hybrid DFT (HSE06) gives orthorhombic Fr3RbCu3Ag in Fmmm, #69 a calculated band gap of 0.00 eV. N12 gives P(As) (next to 1 As and 3 Pd) in rhombohedral IrPd3As8 in R-3, #148 (1 in 16) (remark: doubtful: it includes the strain energy of another functional's geometry) a substitution energy of 0.02 eV. DFT (LDA) gives Cd(In) (site 2 of 4) in hexagonal Ni6CuIn5 in P-6m2, #187 (1 in 15) a density of states within about 0.4 eV of the Fermi level of 0.610 states/eV per atom. MGGAC predicts that orthorhombic Nb3SiN in Cmcm, #63 has a density of states within about 0.2 eV of the Fermi level of 0.396 states/eV per atom. DFT (r2SCAN) gives Re(Mn) in tetragonal Mn2AlB2 in P4/mbm, #127 (1 in 12) a density of states within about 0.4 eV of the Fermi level of 0.360 states/eV per atom, a spin polarisation near the Fermi level of 53.87 %, a net spin moment of the cell of 5.905 μB and a largest spin moment on one atom of 1.120 μB. r²SCAN+rVV10 gives a (11-20)-oriented trigonal MnFe2Ni surface in P3m1, #156 (4.9 Å film) a work function of 4.07 eV. hybrid DFT (HSE06) gives monoclinic Zn2HfSnO6 in P21/c, #14 a calculated band gap of 4.26 eV. DFT-PBEsol predicts that tetragonal RuCu8 in I4/mmm, #139 has an elastic constant C33 of 213.8 GPa, an elastic constant C44 of 93.76 GPa, a highest zone-centre vibration of the computed cell of 239.3 cm⁻¹, a Poisson's ratio (Hill average) of 0.364, a longitudinal speed of sound in a polycrystal of 5.134 km/s and a transverse speed of sound in a polycrystal of 2.372 km/s.